1. Sc2Pd2Ag (P4/mbm, no. 127): HISS electronic density of states near the Fermi level (within about 0.4 eV) 0.547 states/eV per atom